Simulation summary

Calculations on Ba4InSbO8 [Cmmm] with HSE06 yield a calculated direct band gap of 4.30 eV, a calculated Eg^SOC of 4.22 eV and a calculated lowest direct bandgap including spin-orbit interaction of 4.30 eV.

With r2SCAN+rVV10, we obtain for C10H18CdO9 [C2/c] a calculated direct band gap of 4.29 eV.

Calculations on PuI2F [R3m] with HSE06 yield a calculated direct band gap of 2.62 eV.

Calculations on Cs2ZrBr4Cl2 [C2/m] with r2SCAN+rVV10 yield a calculated direct band gap of 3.23 eV.

Calculations on VBrCl2 [P-1] with HSE06 yield a calculated direct band gap of 2.82 eV.

With r2SCAN+U+rVV10, we obtain for HgTiVI6 [P312] a calculated direct band gap of 0.33 eV and a calculated Eg^SOC of 0.20 eV.

With r²SCAN, we obtain for LiCaIrH6 [F-43m] a calculated direct band gap of 3.89 eV and a calculated Eg^SOC of 3.60 eV.

With GW (G0W0 from r2SCAN), we obtain for Zr2Pt2GaSb [I-42d] a calculated direct band gap of 1.35 eV, a spectral weight of the quasiparticle peak at the VBM of 0.77, a quasiparticle renormalization factor Z at the CBM of 0.77, a calculated Eg^SOC of 1.22 eV and a calculated lowest direct bandgap including spin-orbit interaction of 1.22 eV.

With HSE06, we obtain for Cs2Cu2USe4 [C2/m] a calculated direct band gap of 1.81 eV.

With HSE06, we obtain for CsTm2Cu3Se5 [Cmcm] (remark: 4f levels left out) a calculated direct band gap of 2.25 eV.

Calculations on Cs2PaI5Cl [I4mm] with HSE06 yield a calculated direct band gap of 3.25 eV.

Calculations on NpO(SO4) [C2/c] with HSE06 yield a calculated direct band gap of 2.92 eV.

Calculations on GaHSe [Cm] with r2SCAN+rVV10 yield a calculated direct band gap of 2.44 eV.

Calculations on Rb3Ca2MgCl9 [P-3m1] with r2SCAN+rVV10 yield a calculated direct band gap of 5.95 eV.

Calculations on Mg3In2F8 [C2/m] with HSE06 yield a calculated direct band gap of 4.13 eV and a calculated Eg^SOC of 3.39 eV.

Calculations on Cs3HSe2O8 [C2/c] with r²SCAN yield a calculated direct band gap of 4.85 eV.

With r²SCAN, we obtain for Ga2SiF6 [Fm-3m] a calculated direct band gap of 4.65 eV.

With HSE06, we obtain for SnV3Cl8 [R-3m] a calculated direct band gap of 3.38 eV and a calculated Eg^SOC of 3.32 eV.

With HSE06, we obtain for Cu3ZnF8 [P1] a calculated direct band gap of 4.29 eV.

With HSE06, we obtain for Rb2MgPu3O12 [R-3m] a calculated direct band gap of 2.69 eV.

Calculations on Cs3FeCl5 [I4/mcm] with r2SCAN+U+rVV10 yield a calculated direct band gap of 2.92 eV.

With GW (G0W0 from r2SCAN), we obtain for CsDyZnSe3 [Cmcm] (remark: 4f levels left out) a calculated direct band gap of 3.81 eV, a spectral weight of the quasiparticle peak at the VBM of 0.79 and a quasiparticle renormalization factor Z at the CBM of 0.81.

Calculations on bismuth diselenide [C2/m] with HSE06 yield a calculated direct band gap of 0.82 eV, a calculated Eg^SOC of 0.33 eV and a calculated lowest direct bandgap including spin-orbit interaction of 0.69 eV.

Calculations on UTiF6 [Immm] with HSE06 yield a calculated direct band gap of 1.65 eV.